Relaxed structures from a DFT study of these cases:
- cleavage on the (10-10) plane of InN (P63mc); wurtzite structure
- the (10-10) surface of InN (P63mc); wurtzite structure, cut between atomic planes 2.05 Å apart, with In and N outermost on both sides

They can include metastable forms, forms that only their symmetry keeps from distorting, and reference structures, such as a clean host or a free molecule. Many lattices were held, and may come from another functional. Learned potentials proposed many of the starting structures, and made any amorphous part.

A slab (12 In and 12 N atoms), relaxed in r2SCAN with the first 8 atoms held:
24
Lattice="3.5474 0 0 0 5.7221 0 0 0 28.9" pbc="T T F"
In 0.001 0.007 12.394
N 0.001 3.558 12.394
N 1.774 0.697 13.418
In 1.774 2.868 13.418
In 1.774 0.007 15.467
N 1.774 3.558 15.467
N 0.001 0.697 16.491
In 0.001 2.868 16.491
N 0.001 3.533 6.251
In 0.001 5.557 6.513
In 1.774 2.88 7.183
N 1.774 0.72 7.27
N 1.774 3.552 9.31
In 1.774 5.712 9.367
N 0.001 0.708 10.343
In 0.001 2.884 10.328
N 0.001 3.569 18.542
In 0.001 0.023 18.557
In 1.774 2.851 19.518
N 1.774 0.691 19.575
N 1.774 3.581 21.615
In 1.774 0.019 21.702
In 0.001 2.696 22.372
N 0.001 0.672 22.634

A slab (24 In and 24 N atoms), relaxed in r2SCAN with the first 16 atoms held:
48
Lattice="3.5474 0 0 0 11.4442 0 0 0 28.9" pbc="T T F"
In 3.547 0.007 12.394
N 3.547 3.558 12.394
In 3.547 5.729 12.394
N 3.547 9.28 12.394
N 1.773 0.697 13.418
In 1.773 2.868 13.418
N 1.773 6.419 13.418
In 1.773 8.59 13.418
In 1.773 0.007 15.466
N 1.773 3.558 15.466
In 1.773 5.729 15.466
N 1.773 9.28 15.466
N 3.547 0.697 16.49
In 3.547 2.868 16.49
N 3.547 6.419 16.49
In 3.547 8.59 16.49
N 3.543 3.533 6.247
N 3.543 9.255 6.247
In 3.543 5.557 6.51
In 3.543 11.279 6.51
In 1.769 2.88 7.18
In 1.769 8.602 7.18
N 1.769 0.72 7.267
N 1.769 6.442 7.267
N 1.77 3.553 9.308
N 1.77 9.275 9.308
In 1.77 5.712 9.365
In 1.77 11.435 9.365
N 3.544 0.708 10.342
In 3.543 2.885 10.327
N 3.544 6.43 10.342
In 3.543 8.607 10.327
N 0.003 3.569 18.542
N 0.003 9.291 18.542
In 0.003 0.024 18.558
In 0.003 5.746 18.558
In 1.776 2.851 19.52
In 1.776 8.574 19.52
N 1.777 0.692 19.577
N 1.777 6.414 19.577
N 1.777 3.581 21.618
N 1.777 9.303 21.618
In 1.777 0.019 21.705
In 1.777 5.741 21.705
In 0.003 2.696 22.375
In 0.003 8.418 22.375
N 0.003 0.672 22.638
N 0.003 6.394 22.638
